Calculated properties

| Crystal | Symmetry | Case | Theory | Remark | Result |
|---|---|---|---|---|---|
| tetragonal Mg5RhCu | No. 123 | - | TM | - | atomic volume 18.6 Å³/atom |
| ZrNiAgSi2 | I-4m2 | - | DFT-HSE06 | without LO-TO splitting | highest Γ-point phonon frequency 533 1/cm |
| rhombohedral C3H12AlN | No. 160 | - | HSE06+D3 | - | calculated smallest valence-to-conduction band gap at the same k-point 6.820 eV |
| orthorhombic Sc2VAsO8 | No. 38 | +2.25% biaxial strain in the (001) plane | DFT-PBEsol | - | calculated band gap 3.11 eV |
| SbNO2F6 | Cmmm | - | HSE06+D3 | doubtful: two programs disagree under rev-vdW-DF2 | atomic volume 14.2 Å³/atom |
| NaLaAg2Cl6 | R3 | at 6 GPa | PET-MAD-S 1.6 (machine-learned potential) | doubtful: it relaxed to a cell whose proportions differ from the given one's by over 8% | atomic volume 22.8 Å³/atom |
| cubic TaRuFeTl | No. 216 | - | DFT-PBEsol | without LO-TO splitting | highest Γ-point phonon frequency 227 1/cm |
| orthorhombic MnAu5 | No. 38 | - | DFT-r2SCAN | not the ground state | atomic volume 17.4 Å³/atom |
| monoclinic Ag2N2C2SO | No. 6 | - | TASK | - | electron band mass 0.71 m_0 |
| Ga2GeTe | Aem2 | - | DFT-PBEsol | - | ΔHf -0.14 eV per atom |
| tetragonal EuFCl | No. 129 | +1% uniaxial strain along [001] | DFT-HSE06 | - | net magnetization 2.33 μ_B/atom |
| triclinic C14H12N2O4 | No. 2 | at 3 GPa | sX-LDA | doubtful | directional harmonic mean hole mass ⟨1/mh*⟩⁻¹ 1.899 m_0 |
| HfZr2TiTe8 | P2/m | at 2 GPa | rev-vdW-DF2 | - | electronic density of states near the Fermi level (within about 0.4 eV) 0.383 states/eV per atom |
| monoclinic C38H22 | No. 14 | at 0.5 GPa | rVV10 | - | minimum optical phonon frequency ω_min at the Γ point (imaginary modes negative) 34.05 1/cm |
| monoclinic Cd5ZnS2Te4 | No. 8 | +3% biaxial strain in the (001) plane, other dimensions held | DFT-r2SCAN | - | directional harmonic mean hole mass ⟨1/mh*⟩⁻¹ 0.250 m_0; average in-plane stress (σxx + σyy)/2 (tensile > 0) 2.861 GPa |
| monoclinic C2HgN2Se2 | No. 12 | at 0.5 GPa | rev-vdW-DF2 | - | atomic volume 21.0 Å³/atom |
| rhombohedral Ga7NP3As3 | No. 160 | - | DFT-PBEsol | - | atomic volume 19.9 Å³/atom |
| monoclinic CuV3O8 | No. 12 | +0.5% biaxial strain in the (010) plane | DFT-HSE06 | doubtful: the result may have an error that comes from the set-up or the analysis | net magnetization 0.00 μ_B/atom |
| orthorhombic V2Se5 | No. 59 | - | r2SCAN+D3(BJ) | - | directional harmonic mean hole mass ⟨1/mh*⟩⁻¹ 0.771 m_0 |
| rhombohedral GeSb6S10 | No. 166 | at 1.5 GPa | HLE17 | - | calculated band gap 0.82 eV |
| orthorhombic Hf2ZnAl | No. 47 | - | MACE-MPA-0 (machine-learned potential) | - | incompressibility 106 GPa |
| YTaN2 | P3m1 | P3m1 order with 38% unlike pairs | DFT-HSE06 | - | electronic density of states near the Fermi level (within about 0.4 eV) 0.113 states/eV per atom |
| monoclinic ordered Bi4Te0.5Se1.5P | No. 6 | - | GFN1-xTB (tight binding) | - | atomic volume 27.0 Å³/atom |
| tetragonal Mn3Fe3Pt2Ni2 | No. 99 | - | DFT (LDA) | - | electronic density of states near the Fermi level (within about 0.2 eV) 1.083 states/eV per atom; spin polarization P close to the Fermi level -10.95 %; maximum site-projected spin moment 3.241 Bohr magnetons |